| compound | case | functional | remark | overall ΔE per removed atom [eV] |
|---|---|---|---|---|
| HfF₄(100) with one added HfF₄ unit | reaction Hf* + 4 F* + 3 SiI4(g) → HfFI3(g) + 3 SiFI3(g) at the added Hf atom (originally bonded to 6 F), 1.52 nm² slab cell | rev-vdW-DF2//r2SCAN+rVV10 | r2SCAN+rVV10 missed its lab check on which materials etch | 0.97 |
| fluorinated (1̄11)-oriented slab of monoclinic ZrO₂ with 18.0 × 10¹⁴ fluorine atoms per cm² | reaction Zr* + 4 F* + H2(g) → Zr vacancy + ZrHF3(g) + HF(g) at a top Zr atom (originally bonded to 6 F; already out on the surface, 6.4 Å from its lattice site), restructured surface, 1.33 nm² supercell | HSE06-D3(BJ)//r2SCAN+rVV10 | r2SCAN+rVV10 missed its lab check on which materials etch; the surface has many rebuilt forms, and lower ones may exist; the surface is metastable, as it has a lower form | 4.52 |